solid Zn2(C10H24N3O)2(Me)2 (C10H24N3O has SMILES CN(C)CC([O-])(CN(C)C)CN(C)C), molecular crystal, space group P21/c, 2 formula units per primitive cell | rev-vdW-DF2 | average zinc–oxygen bond length 2.042 Å | average zinc–carbon bond length 1.972 Å | average zinc–nitrogen bond length 2.208 Å | shortest intermolecular C···H distance 2.76 Å | nearest H–H distance between neighbouring molecules 2.28 Å | nearest C–C distance between neighbouring molecules 3.65 Å
solid Zn(hfac)2, molecular crystal, space group C2/c, 4 formula units per primitive cell, an ordered model of a disordered crystal | rev-vdW-DF2 | average zinc–oxygen bond length 1.963 Å | shortest intermolecular F···H distance 2.40 Å | shortest intermolecular F···C distance 3.02 Å | nearest F–F distance between neighbouring molecules 2.77 Å | nearest Zn–Zn distance between neighbouring molecules 3.57 Å